DFT results

According to r2SCAN + spin-orbit coupling, holes in Ca2CrN3 (space group P-1) (remark: The undoped crystal's own electrons and holes change the coefficient by 10 μV/K or more up to 10¹⁹ per cm³ at 900 K, and the second set's often at heavier doping and lower temperature too. Those values, of which some even have their sign reversed, hang on the gap, and on giving electrons and holes the same relaxation time. r2SCAN usually makes a gap too narrow. HSE06 gives these bands a gap of 2.04 eV) has a Seebeck coefficient at 300 K and a carrier concentration of 1e+18 cm⁻³ of 687 uV/K, a Seebeck coefficient at 300 K and a carrier concentration of 1e+19 cm⁻³ of 489 uV/K, a Seebeck coefficient at 300 K and a carrier concentration of 1e+20 cm⁻³ of 297 uV/K and a Seebeck coefficient at 300 K and a carrier concentration of 1e+21 cm⁻³ of 132 uV/K.
According to DFT (r2SCAN), niobium arsenide (NbAs) (space group I4_1md) has a Nb phonon band center of 202 cm-1 and an As phonon band center of 208 cm-1.